Task: estimate the hybrid DFT (HSE06) result for Ir$_4$Pb$_5$Sn$_3$ (P$\bar{4}$3m).
Answer: ΔH$_f$ -0.07 eV atom⁻¹

Task: estimate the r2SCAN+rVV10 result for Hg$_3$S$_3$TeZn (R3m).
Answer: ΔH$_f$ -0.36 eV atom⁻¹

Q: What does DFT (PBEsol) give for Na$_2$O$_4$SbY (P2/m)?
A: The ΔH$_f$ is -2.07 eV atom⁻¹.

Task: estimate the DFT (r2SCAN) result for B$_3$Ga$_5$P$_8$ (R3m).
Answer: ΔH$_f$ -0.26 eV atom⁻¹

Task: estimate the r2SCAN+D3(BJ) result for CaO$_6$Pd$_2$Ra (P3m1).
Answer: ΔH$_f$ -1.55 eV atom⁻¹

Q: What does DFT (r2SCAN) give for Au$_2$ScTi (Pmma) (remark: doubtful: it includes the strain energy of another functional's geometry)?
A: The ΔH$_f$ is -0.62 eV atom⁻¹.

Q: What does DFT (PBEsol) give for Mg$_2$PdPt (P4/mmm)?
A: The ΔH$_f$ is -0.77 eV atom⁻¹.

Q: What does PET-OMat-S (machine-learned potential) give for Sc2GaP (Cmcm)?
A: The ΔH$_f$ is -1.04 eV atom⁻¹.

Q: What does TM give for AuCZr$_2$ (P6$_3$/mmc)?
A: The ΔH$_f$ is -0.70 eV atom⁻¹.

Q: What does DFT (r2SCAN) give for Ti2Ni (I4/mmm)?
A: The ΔH$_f$ is -0.29 eV atom⁻¹.
As measured, Ti2Ni (Fd-3m) has a formation enthalpy of -80.4 kJ/mol (298 K).

Q: What does vdW-DF3-opt2 give for V$_3$Zn (Pm$\bar{3}$n)?
A: The ΔH$_f$ is 0.02 eV atom⁻¹.

Q: What does PET-MAD-S 1.6 (machine-learned potential) give for RhTa (P4/mmm)?
A: The ΔH$_f$ is -0.48 eV atom⁻¹.

Task: estimate the vdW-DF2 result for NbSe$_5$V (Pnma) (remark: doubtful: it includes the strain energy of another functional's geometry).
Answer: ΔH$_f$ -0.33 eV atom⁻¹

Q: What does OFR2 give for AuCuY$_2$ (Fm$\bar{3}$m)?
A: The ΔH$_f$ is -0.55 eV atom⁻¹.

Q: What does DFT (PBEsol) give for Ti2S2SeTe (P3m1) (remark: doubtful: it includes the strain energy of another functional's geometry)?
A: The ΔH$_f$ is -1.14 eV atom⁻¹.

Q: What does PET-MAD-S 1.6 (machine-learned potential) give for In$_4$P$_3$Sb (R3m)?
A: The ΔH$_f$ is -0.30 eV atom⁻¹.

Q: What does DFT (r2SCAN) give for GeLi$_2$Se$_4$Sn (Cm)?
A: The ΔH$_f$ is -0.78 eV atom⁻¹.

Task: estimate the HSE06+D3(BJ) result for SeTe$_5$Ti$_2$ (Pm).
Answer: ΔH$_f$ -0.68 eV atom⁻¹

Q: What does DFT (LDA) give for PtV$_4$Zn (P4/mmm) (remark: doubtful: it includes the strain energy of another functional's geometry)?
A: The ΔH$_f$ is -0.13 eV atom⁻¹.

Task: estimate the DFT (PBEsol) result for BeInAlSe4 (I-4).
Answer: ΔH$_f$ -0.70 eV atom⁻¹

Q: What does DFT (r2SCAN) give for BaO$_6$SeSrZn (F$\bar{4}$3m)?
A: The ΔH$_f$ is -1.95 eV atom⁻¹.

Q: What does hybrid DFT (HSE06) give for CdInSbSe (R3m) (remark: doubtful: it includes the strain energy of another functional's geometry)?
A: The ΔH$_f$ is -0.46 eV atom⁻¹.

Q: What does HSE06+D3(BJ) give for ClI$_5$Ir$_2$P$_3$Rh (Cm)?
A: The ΔH$_f$ is -0.60 eV atom⁻¹.

Task: estimate the hybrid DFT (HSE06) result for BaAlAuGa2 (Imm2).
Answer: ΔH$_f$ -0.55 eV atom⁻¹